First-principles data

According to r2SCAN, scandium fluoride (space group Pnma, No. 62) has a shear modulus of 56 GPa.

According to r2SCAN, cubic double perovskite Ba2LuBiO6 has a shear modulus of 82 GPa and a Young's modulus of 205 GPa.

According to PBEsol, Pr3Ga5O12 garnet has a shear modulus of 77 GPa and a Young's modulus of 199 GPa.

According to r2SCAN, Zr4Ti3GeO16 (space group P1) has a shear modulus of 76.3 GPa and a Young's modulus of 201 GPa.